DFT results

r2SCAN with HSE06's shift run on melt-quenched amorphous Si12Te80Se8 (remark: a learned potential made the glass) finished: refractive index at 1550 nm = 4.262
r2SCAN+rVV10 run on amorphous H46C38Si16 at 1.887 g/cm³ (remark: a learned potential made the glass) finished: Young's modulus E = 94.4 GPa, average distance between bonded atoms = 1.799 angstrom, formation energy per atom (E_form) = 0.0120 eV atom⁻¹, scalar pressure = 2.9 GPa